Calculated properties

Crystal; Symmetry; Case; Functional; Result
SnGe₅SSe₅; Pm; Te dopant on a Se site (TeSe) (site 5 of 5), 1-in-10 replacement; r²SCAN; "unit cell dimension a 6.854 angstrom; unit-cell edge length b 3.959 angstrom; cell length c 10.80 angstrom; average bond length at the dopant site (3 nearest neighbors) 2.794 angstrom; relative change in volume per atom 1.738 %"
TiCoPtAl; I4̄m2; Hf dopant on a Ti site (HfTi), 1-in-8 replacement; r²SCAN; "unit cell dimension a 3.945 angstrom; cell length c 7.057 angstrom; average bond length at the dopant site (12 nearest neighbors) 2.740 angstrom; relative change in volume per atom 1.263 %"